DFT results

formula  symmetry  system  functional  result
CoNiSi4 (11-20) surface  No. 166  no spin  r²SCAN  work function φ 5.03 eV
Be2Ga4Sn2GeO14  No. 1  -  HSE06  formation energy -2.00 eV atom⁻¹
TiO  No. 187  -  r²SCAN+U  bulk modulus 249 GPa
Ta4WPd3Se  No. 129  -  linear response in LDA  maximum Stoner product Iχ_0 0.38
B3N3H6  No. 96  -  HSE06  calculated smallest direct gap 6.66 eV
Cs4Sr4(AsO3)3(BO3)  R3  -  r²SCAN  calculated smallest direct gap 4.34 eV
BiSb2As  Pmn21  -  r²SCAN+rVV10  D_calc 7.50 g/cm³; cohesive energy E_c 2.80 eV atom⁻¹; D(E_F) 0.049 per eV per atom
Ni5Be3GeSi  R3m  -  r²SCAN  net magnetization 0.00 μB per atom